[MS-PBEl] intermetallic Au₂Cu₃NiSn₂ (Amm2): calculated band gap = 0.00 eV